First-principles data

2H-tantalum disulfide was studied in LDA+U, where its DOS within ~0.4 eV of E_F equals 0.659 states/eV per atom.
As2Bi2La6PSb (space group C2/m) was studied in PBEsol, where its DOS within ~0.4 eV of E_F equals 0.250 states/eV per atom and its formation energy referenced to the C2/m phases of La6As2SbBi3 and La6As2SbP3 equals 10.23 meV/atom.
A neutral missing F atom in F6OsRb2 (space group P-3m1) (calculated in a cell of 27 atoms) was studied in PBEsol, where its DOS within ~0.4 eV of E_F equals 0.428 states/eV per atom, its spin polarisation of the electronic states near the Fermi level equals -98.69 %, its net spin magnetic moment per cell equals 7 μ_B and its maximum local spin moment equals 1.656 μ_B.
Ru-site Pd (site 3 of 3) in B4Ca2CoRu3 (space group P-4m2) (1 of 12 replaced) was studied in r2SCAN, where its DOS within ~0.4 eV of E_F equals 0.393 states/eV per atom.
Within MS-PBEl, a neutral missing Se atom in HfSe (space group P6_3/mmc) (calculated in a cell of 36 atoms) is found to have a DOS within ~0.4 eV of E_F of 0.377 states/eV per atom.
Within r2SCAN, PdCo2NiGe2 (space group P3m1) is found to have a DOS within ~0.4 eV of E_F of 0.563 states/eV per atom, a spin polarisation of the electronic states near the Fermi level of -32.38 % and a maximum local spin moment of 1.478 μ_B.
Within PBEsol, Nb4ZnSnC2 (space group P-6m2) is found to have a DOS within ~0.4 eV of E_F of 0.489 states/eV per atom.
Ag3AuBa2Sn4 (space group P-4m2) was studied in r²SCAN+SOC, where its DOS within ~0.4 eV of E_F equals 0.461 states/eV per atom.
Within PBEsol, a neutral missing Sn atom in Ge5Si2Sn (space group Pmm2) (calculated in a cell of 32 atoms) is found to have a DOS within ~0.4 eV of E_F of 0.202 states/eV per atom.
Ir-site Pd in Ir2Y5 (space group P-1) (1 of 8 replaced) was studied in HSE12, where its DOS within ~0.4 eV of E_F equals 0.732 states/eV per atom.
C2Hf3N2Ta (space group Cmmm) was studied in PBEsol, where its DOS within ~0.4 eV of E_F equals 0.277 states/eV per atom.
Sn-site Bi (site 3 of 3) in Se7Sn5 (space group C2/m) (x_Bi = 10%) was studied in LDA, where its DOS within ~0.4 eV of E_F equals 0.330 states/eV per atom.
Within PBEsol, a neutral As vacancy in SrRhAs (space group P63/mmc) (24-atom cell) is found to have a DOS within ~0.4 eV of E_F of 0.719 states/eV per atom.
Cu4Ni2Pt (space group P-1) was studied in HSE06, where its DOS within ~0.4 eV of E_F equals 0.404 states/eV per atom.
Neutral Ni on the Al site in AlHf4Ni (space group P4/mcc) (calculated in a cell of 24 atoms) was studied in HSE06, where its DOS within ~0.4 eV of E_F equals 0.921 states/eV per atom.
Ti-site Hf in MoS4Ti (space group P-6m2) (1 of 4 replaced) was studied in LDA, where its DOS within ~0.4 eV of E_F equals 0.266 states/eV per atom.